Simulation summary

## tungsten (W) (Im-3m), freestanding 0.67-nm-thick (110)-oriented thin film, 3 atomic layers, with 7 F atoms/nm² adsorbed in an ordered layer on the top face, 300 K, current along [001]
PBEsol on rescaled r²SCAN geometries results
remark: not checked against measurements
G_ball/W: 8.88 G₀/nm
ballistic conductance per unit area: 1.03 ×10¹⁵ S/m²
per-area ballistic conductance ratio (G/A)/(G/A)_bulk: 1.04
relative conductivity σ/σ_bulk (constant-τ approximation, same τ for both): 0.770
ballistic conductance normalised by that of the bare film for the same transport direction: 0.715

## H-passivated Si(100)-2×1 surface (one H per dimer atom) relative to amorphous SiO2 with 4.1 OH groups per nm², initial uptake of tricarbonyl(trimethylenemethane)ruthenium after the inhibitor trimethoxy(propyl)silane (100 Pa; a layer with a one-molecule gap in each cell wherever it stays), precursor at 10 Pa
transition-state theory on optB88-vdW//r²SCAN+rVV10 (no better than guessing on published processes) results
remark: r2SCAN+rVV10 missed its lab check on sticking probabilities; first steps on ideal surfaces, not a film's selectivity; one patch of a glass that a learned potential made; the reference surface relaxed to a lower form; the slab has a lower form; this approach missed its lab check on selectivity; uptake on H-terminated Si is rough
log10(uptake rate on H-terminated Si / uptake rate on SiO2) at 150 °C: -11.8

## 12-formula-unit anatase TiO2 cell containing 1 Ba_Ti and 1 oxygen vacancy (V_O), lowest arrangement found, stress-free, space group P1, the ideal anatase cell's axes a ≤ b, single domain at 0 K and fixed strain
r²SCAN+rVV10 with PBEsol's Born charges and ε∞ results
remark: this method missed its lab check; the anatase cell is partly reconstructed
smallest eigenvalue of the static dielectric tensor: 26.9
intermediate principal static dielectric constant: 42.0
largest eigenvalue of the static dielectric tensor: 45.0

## Σ17 (530)[001] symmetric tilt grain boundary in C11b WSi2
r2SCAN results
largest interstitial void radius, measured to the nearest nucleus: 2.13 Å

## CH2C(CH)O adsorbed on the Ru (10-15) facet
rev-vdW-DF2 results
nearest-neighbour C_ads–Ru_surf distance: 2.10 Å
nearest-neighbour H_ads–Ru_surf distance: 1.80 Å
nearest-neighbour O_ads–Ru_surf distance: 1.99 Å
longest C-H bond length in the adsorbate: 1.23 Å
longest C-C bond length in the adsorbate: 1.50 Å
C–O bond length in the adsorbate: 1.34 Å

## the gas-phase reaction Hf(CH3)2Cp2 + Si(OH)(NH2)3 → Hf(OSi(NH2)3)(CH3)Cp2 + CH4, second reactant: a molecular model of a silanol on nitride; surface modeled: silicon nitride
PW6B95-D3(BJ)//ωB97X-D3(BJ) results
remark: not checked against measurements
Δ_rH(298 K): -197.3 kJ mol⁻¹

## bare CoSi2(111), ending in a Si-Co-Si trilayer, butanethiol adsorbed, 1.10 nm² cell
transition-state theory on optB88-vdW//r²SCAN+rVV10 results
remark: not checked against measurements
molecular desorption activation energy from the local Arrhenius slope at 250 °C: 1.00 eV
log10 of the molecular desorption rate constant in s⁻¹ at 150 °C: 5.9
log10 of the molecular desorption rate constant in s⁻¹ at 250 °C: 8.2
log10 of the molecular desorption rate constant in s⁻¹ at 350 °C: 9.7
log10 of the molecular desorption rate constant in s⁻¹ at 450 °C: 10.8

## coincidence interface of Ru(0001) with N-terminated TiN(111), matched at 16:13 surface cells, rotated by 13.9°, TiN strained by 0.3% and 0.3%
RPBE results
remark: the same calculation in r2SCAN missed its lab check; an idealized interface
work of adhesion: 1.86 J/m²

## an SnS-type monolayer of SnTe, at +1% biaxial strain, uniform polarization reversal at fixed lattice
LDA results
remark: not checked against measurements
ferroelectric switching barrier: 0.07 meV per 4-atom cell

## amorphous In2O3, In atom (bonded to 5 O; 3.75 Å from the defect) at interstitial H (charge -1; as a hydroxyl; nearest metals In at 2.7 Å, In at 2.9 Å, In at 2.9 Å, In at 3.0 Å and In at 3.2 Å)
HSE06 on r²SCAN geometries results
remark: such values missed their lab check, which had only other elements; a learned potential made the glass; the structure isn't a minimum in HSE06; it may ionize in a larger cell; metals trap two of the electrons, and in HSE06 such forms are almost never as stable as charge +1; includes a lasting rearrangement of the glass
QCC C_Q for In-115: -174 MHz

## a-In–Ga–Zn–O with cation ratio In:Ga:Zn = 2:2:1, O atom (bonded to 1 In, 1 Ga and 2 Zn at 1.91 to 2.15 Å), defect-free, quenched sample 8
HSE06 on r²SCAN geometries results
remark: such values missed their lab check; a learned potential made the glass
C_Q(¹⁷O): -3.62 MHz

## reaction Ti(N(CH3)2)* → Ti(CH3NCH2)* + H* on Si-terminated C49-TiSi2(021) (axes a < c < b)
rev-vdW-DF2 results
remark: this method puts whole depositions too far uphill
reaction energy for separately adsorbed reactants and products: 0.18 eV

## bare rutile SnO2(110), ordered monolayer of the thiol C18H38S (R-SH → RS* + H*, R = octadecyl, H* on a surface anion), 3.11 molecules per nm², 2 per cell
rev-vdW-DF2 results
remark: not checked against measurements; sensitive to the slab's thickness
reaction energy per molecule relative to the uncoated surface and gas-phase molecules (negative = favorable): -3.25 eV
reaction energy per unit area relative to the uncoated surface and gas-phase molecules (negative = favorable): -10.1 eV/nm²

## Si(001)-(2×1) slab with the remaining surface sites passivated by hydrogen, band of the symmetric Si-H stretch of SiH3 bonded to Ge (one mode per cell) at the reacting site after the step SiH3CH3(g) → SiH3* + CH3* (at the two atoms of one dimer (bare Ge and bare Ge)), 2.4 nm² cell
rev-vdW-DF2 results
remark: the product may have lower forms
mean bond distance of the stretching bonds: 1.496 Å

## Co native oxide surface model: wurtzite CoO(0001), 5.7 OH/nm², all bridging, reaction O-H* + Ru(tmm)(CO)3 → O-Ru(CO)3(tmm·H)* (Ru(tmm)(CO)3 = tricarbonyl(trimethylenemethane)ruthenium) at a full inhibitor layer of acetic acid (bound by AcOH + OH* → C2H3O2* + H2O; 5.7 per nm²), less one molecule per cell,, 1.40 nm² cell
HSE06-D3(BJ)//r²SCAN+rVV10 results
remark: not checked against measurements; a higher saddle may lie on the way; an unconfirmed saddle
transition-state energy referenced to the reactants at infinite separation: 1.18 eV
transition-state energy relative to the adsorbed state: 1.87 eV
TS energy on the inhibited surface relative to that on the uninhibited surface, each at its best site: 0.81 eV

## interstitial hydrogen in amorphous InGaZnO4 quenched at 3 K/ps, 168-atom sample no. 8, Fermi level at the conduction band minimum, against ½H2
r2SCAN results
remark: a learned potential made the glass; the activation energy is too high, to judge by measurements
ΔE_f(min) + ΔE_m(long-range) for charge state +1: 0.09 eV

## interstitial molecular O2 in amorphous In-Ga-Zn-O with In:Ga:Zn of 10:1:1, at a site beside a void where it rests at charge 0 as a triplet O2 molecule, with O bonded to In at 2.61 Å, and O bonded to Zn at 2.40 Å
HSE06 (relaxed in HSE06) results
remark: a learned potential made the glass; not checked against measurements, and a related check on crystals missed; one site in one model
E_c − ε(-2/0): 0.51 eV
E_c − ε(-1/0): 0.62 eV
E_c − ε(-2/-1): 0.41 eV

## β-Si3N4(0001) with 6.0 × 10¹⁴ cm⁻² OH and 6.0 × 10¹⁴ cm⁻² NH, (ethylcyclopentadienyl)(pyrrolyl)ruthenium adsorbed, 1.50 nm² cell
transition-state theory on optB88-vdW//r²SCAN+rVV10 results
remark: not checked against measurements; the slab has a lower form
molecular desorption activation energy from the local Arrhenius slope at 250 °C: 1.11 eV
log10 of the molecular desorption rate constant in s⁻¹ at 150 °C: 5.0
log10 of the molecular desorption rate constant in s⁻¹ at 250 °C: 7.5
log10 of the molecular desorption rate constant in s⁻¹ at 350 °C: 9.2
log10 of the molecular desorption rate constant in s⁻¹ at 450 °C: 10.5

## Ca6Cu2Sn7 (C2/m), r2SCAN structure, axes b < c < a
HSE06 results
resistivity scaling figure of merit ρλ (constant-λ approximation, from orientation-averaged σ): 29.0 ×10⁻¹⁶ Ω m²

## baddeleyite-type hafnium oxide, pair made of a vacancy on the O sublattice and O-site C, charge +1, spin 1/2, on the O site with 4 Hf at a mean 2.20 Å and the O site with 3 Hf at a mean 2.08 Å, about C1 symmetry, nucleus: O with 3 Hf at 2.05 to 2.12 Å, 4.4 Å from the atom with the most spin
DD-PBE0 on HSE06 geometries results
remark: this charge is never the stable one
¹⁷O A_iso: -10.4 MHz
axial component of the ¹⁷O hyperfine tensor, (A∥ − A_iso)/2: -2.82 MHz
electric quadrupole interaction constant eQV_zz/h of O-17: -1.04 MHz
net spin within the atom's Voronoi cell: 0.016 electrons

## Ni2Ga (P63/mmc), r2SCAN structure
PBEsol results
remark: the lattice has imaginary phonons at 295 K in one or more functionals
⟨v_F⟩: 4.89 ×10⁵ m/s

## single Rh atom adsorbed on monolayer 1T-HfS2, including any reaction with the surface
HSE06+D3(BJ)//r²SCAN+rVV10 results
remark: the same calculation in r2SCAN+rVV10 missed its lab check; it reacts with the surface, and a lower structure may well be missing
energy released on adsorbing a free atom from vacuum (positive if exothermic): 3.94 eV

## hexagonal La2O3 (P-3m1), vacancy of La, charge -2, spin 1/2, about Cs symmetry, nucleus: O with 4 La at 2.36 to 2.55 Å and 1 O at 2.41 Å, part of the defect, 2.41 Å from the atom with the most spin
r²SCAN on HSE06 geometries results
remark: this charge is never the stable one; the state is in doubt
electric quadrupole interaction constant eQV_zz/h of O-17: -5.39 MHz
net spin within the atom's Voronoi cell: 0.307 electrons

## gas-phase reaction HfCpCl3 + cyclo[CH2SiH2CH2SiH2] → Hf(CH2SiH2CH2SiH2Cl)CpCl2, second reactant: a molecular model of a carbosilane ring of two Si; surface modeled: a low-k organosilicate
transition-state theory with Eckart tunneling on PBE0-D3(BJ)//ωB97X-D3(BJ) results
remark: not checked against measurements; another of the model's groups binds in the highest saddle, which may lie too low
log10 k at 100 °C (high-pressure limit, k in cm³ molecule⁻¹ s⁻¹): -32.8
log10 k at 200 °C (high-pressure limit, k in cm³ molecule⁻¹ s⁻¹): -29.3
log10 k at 300 °C (high-pressure limit, k in cm³ molecule⁻¹ s⁻¹): -27.0
log10 k at 400 °C (high-pressure limit, k in cm³ molecule⁻¹ s⁻¹): -25.4